Computed values

Calculations on Ti on Hf's site next to Y on Hf's site in monoclinic HfO2 (P21/c) (charge 0, spin 1/2, about C1 symmetry, nucleus: O with 1 Ti at 1.87 Å, 1 Hf at 2.13 Å and 1 Y at 2.46 Å, 2.26 Å from the atom with the most spin) with DD-PBE0 on HSE06 geometries (remark: a lower, rearranged state exists) yield a ¹⁷O Fermi contact term of -37.6 MHz, an A_dip(¹⁷O) (A∥ = A_iso + 2A_dip) of -45.2 MHz, a CQ(¹⁷O) of -4.41 MHz and a Voronoi atomic spin population ρ of 0.280 electrons.